Computed values

* cubic Al1 B3 Fe10 in Fm-3m: r2SCAN meta-GGA mass density 6.82 g/cm3, E_hull (compound itself excluded from the hull) 90 meV atom⁻¹, E_coh per atom 5.04 eV per atom, N(EF) 0.44 per eV per atom
* rhombohedral CaPtF6(01-12) on an orthorhombic Ta3N5(001) substrate: r2SCAN+rVV10 with HSE06 band edges valence band lineup (CaPtF6 measured from Ta3N5) -3.05 eV, conduction band lineup (CaPtF6 measured from Ta3N5) -0.641 eV
* tetragonal BaTe2(112) on a cubic Si(111) substrate: r2SCAN+rVV10 with HSE06 band edges valence band lineup (BaTe2 measured from Si) -0.324 eV, conduction band lineup (BaTe2 measured from Si) -0.360 eV
* cubic TaC(100)/tetragonal MgF2(110): r2SCAN+rVV10 shortest nearest-neighbour distance across the interface 2.25 Å, interfacial dipole energy 0.0680 eV
* tetragonal silicon disulfide in I-42d, (101) surface plane: r2SCAN meta-GGA surface formation energy 0.76 J m⁻²
* hexagonal BeO(10-10)/cubic PbSe(100): r2SCAN+rVV10 ideal work of separation (W_sep) 0.813 J m⁻², shortest nearest-neighbour distance across the interface 2.50 Å, interfacial dipole energy 0.237 eV
* cubic GaP(110)/cubic KMgH3(110): r2SCAN+rVV10 ideal work of separation (W_sep) 1.18 J m⁻², shortest nearest-neighbour distance across the interface 1.68 Å, interfacial dipole energy 1.56 eV
* tetragonal Zr2Si(101)/hexagonal Ti(0001): r2SCAN+rVV10 ideal work of separation (W_sep) 3.71 J m⁻², shortest nearest-neighbour distance across the interface 2.52 Å, contact potential Vc -1.35 eV
* Fm-3m Fe3Si(100) on Fd-3m ZnGa2O4(100): r2SCAN+rVV10 with HSE06 band edges (remark: this method failed a lab check: a barrier's change between two metals on one substrate) electron injection barrier 0.792 eV, hole injection barrier 3.63 eV
* cubic Nb3Au(111)/orthorhombic AgCu2PS4(010): r2SCAN+rVV10 (remark: this method failed a lab check: work of separation) ideal work of separation (W_sep) 3.10 J m⁻²
* Al0.875Ga0.125P0.6875Sb0.3125–AlP0.9375As0.0625 heterointerface grown on AlAs0.4375P0.5625(001): HSE06 + spin-orbit coupling conduction band lineup (AlP0.9375As0.0625 measured from Al0.875Ga0.125P0.6875Sb0.3125) -0.197 eV, valence band lineup (Al0.875Ga0.125P0.6875Sb0.3125 measured from AlP0.9375As0.0625) 1.05 eV, calculated bandgap of Al0.875Ga0.125P0.6875Sb0.3125 1.21 eV, calculated bandgap of AlP0.9375As0.0625 2.06 eV
* R-3m RbHoO2(10-14) on C2/c Nb2O5(111): r2SCAN+rVV10 with HSE06 band edges (remark: 4f levels left out) valence band lineup (RbHoO2 measured from Nb2O5) 2.06 eV, conduction band lineup (RbHoO2 measured from Nb2O5) 3.02 eV